Computed values

At the LDA level, an anatase TiO2 supercell of 16 formula units with 1 Ti replaced by Ga and 1 H added interstitially (energetically preferred among sampled configurations, mechanically free, P1 structure, axes a ≤ b of the anatase parent cell) (remark: the same calculation in r2SCAN+rVV10 missed its lab check) shows a soft-mode share of the ionic permittivity along c of 0.48.